formula; space group; system; theory; remark; result; measured
LuMnNO; P4/mmm; -; vdW-DF2; "not the ground state; doubtful: it includes the strain energy of another functional's geometry"; energy of formation -1.93 eV/atom; -
ordered Zn0.5Hg0.5S0.25Se0.5Te0.25; Pmm2; -; DFT-HSE06; -; theoretical band gap 0.79 eV; -
Cl6RbRe; R-3; (10-10) in-plane biaxial strain of -0.5%; DFT-r2SCAN; -; net moment 0.25 μB/atom; -
O4PbZr; I-4m2; -; DFT-HSE06; -; volume 15.0 Å³/atom; -
Ba4Lu3O10Y; C2; -; DFT-r2SCAN; doubtful; hole mass (harmonic mean over directions) 0.962 m_e; -
Mo2AuC; P63/mmc; -; DFT-PBEsol; -; bulk modulus 238 GPa; -
ZnSnSSe; P2/m; -; PET-OMAD-S (machine-learned potential); -; "shear modulus (Hill average) 21.38 GPa; Young's modulus (Hill average) 57.87 GPa; highest zone-centre vibration of the computed cell 212.5 cm⁻¹; Poisson's ratio (Hill average) 0.354; longitudinal speed of sound in a polycrystal 4.002 km/s; transverse speed of sound in a polycrystal 1.905 km/s"; -
N2OZr2; I4/mmm; (001) plane strained biaxially by +1.6%, remaining dimensions unchanged; DFT-HSE06; -; theoretical band gap 2.56 eV; -
wurtzite MgTe; -; -; DFT-PBEsol; -; "lowest optical phonon at the zone centre (negative if imaginary) 36.36 cm⁻¹; mean lattice thermal conductivity at 300 K 8.319 W/(m K); lattice thermal conductivity across the c axis at 300 K 7.864 W/(m K); lattice thermal conductivity along the c axis at 300 K 9.227 W/(m K); mean lattice thermal conductivity at 300 K with a single isotope of each element 8.549 W/(m K)"; -
Ce3CrN; Pm-3m; -; MACE-MPA-0 (machine-learned potential); -; "shear modulus (Hill average) 31.57 GPa; Young's modulus (Hill average) 81.66 GPa; elastic constant C11 112.9 GPa; elastic constant C12 42.38 GPa; elastic constant C44 29.31 GPa; Poisson's ratio (Hill average) 0.293"; -
Mn3Ni; Pm-3m; -; PET-OMat-S (machine-learned potential); -; bulk modulus 160 GPa; -
CsLuSeTe; R3m; -; MS-B86bl; -; volume 35.6 Å³/atom; -
Ba2CuPt; R3m; -; SevenNet-0 (machine-learned potential); -; lowest optical phonon at the zone centre (negative if imaginary) 50.01 cm⁻¹; -
Cl4CuGa; I-4; (001) in-plane biaxial strain of +2%; DFT-PBEsol; -; theoretical band gap 2.06 eV; -
BeSe2Zn; Pmc2_1; -; DFT-PBEsol; without LO-TO splitting; top optical phonon 524 cm-1; -
rock-salt InN; Fm-3m; +2.25% shear strain between [110] and [001]; MACE-MPA-0 (machine-learned potential); -; "energy relative to the unstrained cell 2.172 meV/atom; shear stress 2.394 GPa"; -
Ca6SSe3Te2; C2/m; -; DFT (LDA); -; bulk modulus 53 GPa; -
TeY; P4/nmm; -; HISS; -; "density of states within about 0.2 eV of the Fermi level 0.423 states/eV per atom; mean Fermi velocity 6.326 10⁵ m/s"; -
L10 FeNi; P4/mmm; -; SevenNet-l3i5 (machine-learned potential); without LO-TO splitting; top optical phonon 236 cm-1; -
AlC4HfTa2; Pmmm; -; LAK; -; volume 11.2 Å³/atom; -
Ge2TaTi3; P-3m1; -; DFT-PBEsol; -; bulk modulus 157 GPa; -
Au4InSn3; Pmm2; -; DFT-r2SCAN; without LO-TO splitting; top optical phonon 169 cm-1; -
CaCuScTe3; P2_1/m; at the lattice parameters of SrScCuTe3; HISS+SOC; -; theoretical band gap 1.13 eV; -
Ag3Sn; Pmm2; -; DFT (LDA); -; theoretical band gap 0.00 eV; Ag3Sn (Pmmn): band gap = 0 eV (a metal, no gap)